r2SCAN+rVV10 gives hexagonal CuLa6Sb2 (P-62m) a local magnetic moment on Cu of -0.03 μ_B.

r2SCAN+rVV10 predicts that monoclinic Br6CsPbRu (C2) has a local magnetic moment on Ru of 0.73 μ_B.

r²SCAN gives tetragonal CrHf2Ni9 (P4/mmm) a local magnetic moment on Cr of 2.63 μ_B.

r2SCAN+U gives triclinic NiO24P6W3 (P1) a local magnetic moment on Ni of 1.76 μ_B.

r²SCAN gives cubic Cr5CuSe8 (F-43m) a local magnetic moment on Cu of -0.16 μ_B.

r2SCAN+U+rVV10 gives Cs2KCu2Cl6 (C2/m) a local magnetic moment on Cu of 0.31 μ_B.

r²SCAN gives Sc2Fe3Co (P63/mmc) a local magnetic moment on Sc of -0.65 μ_B, a local magnetic moment on Fe of 2.64 μ_B and a local magnetic moment on Co of 1.77 μ_B.

r²SCAN gives tetragonal CrMn2Ni9 (P4/mmm) a local magnetic moment on Cr of 2.30 μ_B and a local magnetic moment on Mn of 3.56 μ_B.

r2SCAN+rVV10 gives K3Ce2PaSe6 (C2/m) a local magnetic moment on Ce of 1.13 μ_B and a local magnetic moment on Pa of 1.29 μ_B.

r2SCAN+U predicts that rhombohedral CaCrF6 (R-3) has a local magnetic moment on Cr of 1.64 μ_B.

r2SCAN+rVV10 gives trigonal Cl6NaNbTl (P-31c) a local magnetic moment on Nb of 0.63 μ_B.

r2SCAN+rVV10 predicts that Na2CeSnSe4 (P2/m) has a local magnetic moment on Ce of 0.79 μ_B.

r²SCAN gives monoclinic Co6FePt (C2/m) a local magnetic moment on Fe of 2.94 μ_B and a local magnetic moment on Pt of 0.41 μ_B.

r2SCAN+U gives orthorhombic Mn2NpO8U (Cmmm) a local magnetic moment on Mn of 4.08 μ_B, a local magnetic moment on U of 0.19 μ_B and a local magnetic moment on Np of 1.21 μ_B.

r²SCAN gives monoclinic CeNaPu2S4 (P2/m) a local magnetic moment on Ce of 1.03 μ_B.

r²SCAN gives orthorhombic AmN3P (C222_1) a local magnetic moment on Am of 4.84 μ_B.